Crystal; Space group; Theory; Result; experimental value
Ho3SbO3; C2/m; r2SCAN; "average Bader charge of Ho 2.02 e; average Bader charge of Sb -1.71 e; average Bader charge of O -1.45 e"; -
AuF3; P6_122; r²SCAN+rVV10; "energy above the ground-state hull 0.0 meV atom⁻¹; cohesive energy (E_coh) 2.77 eV per atom; density ρ 7.11 g/cm^3; E_form (SOC) -1.179 eV per atom"; density 6.75 g/cm³ (293 K), formation enthalpy -363.6 kJ/mol, or -0.9421 eV/atom (single crystal, 298 K)
Cs3HfF7; Cm; r2SCAN; "V_zz at the Hf nucleus 9.48 ×10²¹ V/m²; η of the EFG at Hf 0.19; absolute value of the nuclear quadrupole coupling constant of hafnium 772 MHz; highest zero-field quadrupole resonance frequency of the Hf nuclei 165 MHz"; -
Y4Ir3Ge; Pmm2; r2SCAN; ΔH_f -0.88 eV per atom; -
VPd2Au6; C2/m; r2SCAN; bulk elastic modulus 155 GPa; -
Ag4Zn8Ge; Pmm2; r2SCAN; "unscreened Drude plasma energy 6.66 eV; lowest unscreened intraband plasma energy over electric-field directions 5.34 eV; lowest plasmon energy 10.70 eV; localized surface plasmon resonance quality factor −ε_1/ε_2 at 633 nm 1.0; α_s (opaque sample) 21 %; luminous transmittance of a 10 nm thick film 21 %"; -
CaCo2B2; Fddd; r2SCAN; "perceptual lightness L* 77; CIELAB red-green coordinate a* -1; color parameter b* 10; chroma C* 10"; -
Mg2Pd5ZnSi2; P4/mbm; r2SCAN; "plasma energy 4.32 eV; root mean square (RMS) electron velocity on the Fermi surface 5.24 ×10⁵ m/s; figure of merit ρ_0λ 15.0 ×10⁻¹⁶ Ω m²; minimum unscreened plasma frequency 3.68 eV; ω_p,max 5.37 eV; ρ_0λ along the best axis 10.9 ×10⁻¹⁶ Ω m²"; -